Computed values

LAK on r²SCAN geometries gives a Zn atom (neighbours O at 1.88, 1.96 and 2.00 Å; nearest metal In at 3.02 Å; 2.09 Å from the defect) at an O vacancy (charge +1; the missing O was bonded to 1 In and 2 Zn; nearest metals Zn at 2.1 Å, Zn at 2.2 Å, In at 2.2 Å, Zn at 3.5 Å and In at 5.0 Å) in InGaZnO4 (amorphous, low density, 5.24 g/cm³) (remark: a learned potential made the glass; this form is never the stable one in HSE06) a s-like net spin within the atom's PAW radius of 0.004 electrons, a p contribution to the atom's net spin in its projector augmented-wave (PAW) sphere of 0.007 electrons and an on-site d spin population (PAW sphere) of 0.016 electrons.